DFT results

We ran HSE06 on the (010) face of Al5NP3As (Imm2) (7.5 Å thick film) and found that its ionization potential (IP) is 5.65 eV.